Simulation summary

compound; space group; theory; result
C14H7NaO8; P-1; r²SCAN+rVV10; formation energy per atom -0.61 eV per atom
tetragonal Ba2RhZnN; P4/mmm; r²SCAN+rVV10; "average Bader volume of Ba 27.0 Å^3; average Bader volume of Rh 26.3 Å^3; average Bader volume of Zn 30.9 Å^3; average Bader volume of N 12.9 Å^3"
hexagonal Hf2InB; P63/mmc; r2SCAN meta-GGA; "Hf-site Vzz 10.8 ×10²¹ V/m²; Hf-site field-gradient asymmetry parameter 0.00; unsigned quadrupole coupling constant (QCC) of Hf 884 MHz; highest zero-field quadrupole resonance frequency of the Hf nuclei 189 MHz; In-site Vzz -28.3 ×10²¹ V/m²; In-site field-gradient asymmetry parameter 0.00"
orthorhombic Cs2Te5; Cmcm; r²SCAN+rVV10; calculated lowest direct bandgap including spin-orbit interaction 0.48 eV
CaCuO2; Cmcm; r²SCAN shifted to the HSE06 gap; "long-wavelength refractive index 2.16; high-frequency dielectric constant ε∞ 4.68; n(589 nm) 2.29; optical anisotropy Δn in the long-wavelength limit 0.772; 589 nm birefringence 1.005; threshold energy for direct absorption of 1 per micrometer 3.68 eV"
orthorhombic PtGeAs; Pbca; r2SCAN meta-GGA; formation energy per atom -0.47 eV per atom
monoclinic RbGeSbSe3; P21/m; r²SCAN+rVV10; formation energy per atom -0.59 eV per atom
K2MgMnF6; Fm-3m; r²SCAN+U; formation energy per atom -3.31 eV per atom